Calculated properties

compound	case	method	remark	result
MgZnO$_{2}$(Pmc21):Ce_Mg 6.25%, 1.3×10²¹ cm⁻³	ordered alloy, periodic array of neutral dopants, at the undoped r2SCAN lattice, no spin-orbit coupling	TASK on r2SCAN geometries	not checked against measurements	magnetic moment per dopant 1.03 μB; magnetic moment on Ce 0.97 μB; magnetic moment on Ce's neighbors -0.05 μB
Si:N (Fd-3m, [N] = 2.3×10²⁰ cm⁻³, 0.463% of Si sites)	periodic array of neutral dopants, at the undoped r2SCAN lattice, site symmetry 3m, no spin-orbit coupling	TASK on r2SCAN geometries	not checked against measurements; another form is close in energy, and other methods may prefer it	magnetic moment per dopant 1 μB; magnetic moment on N 0.05 μB; magnetic moment on N's neighbors 0.27 μB
P-4m2 InAlP$_{2}$ doped with 3.4×10^20 cm^-3 O on P sites (1.56% substitution)	ordered alloy, periodic array of neutral dopants, at the undoped r2SCAN lattice, no spin-orbit coupling	LAK on r2SCAN geometries	not checked against measurements	magnetic moment per dopant 1 μB; magnetic moment on O 0.09 μB; magnetic moment on O's neighbors 0.27 μB